20-nm-thick Ga20In16N36 containing Ba–O pairs
functional: HSE06 with charge correction, with the valence edge from PBE+U shifted to HSE06
energy level above the valence-band maximum (VBM): 0.6620 eV

LiCaPtSn [F-43m]
functional: DFT (r2SCAN)
mean atomic volume: 19.2 Å³/atom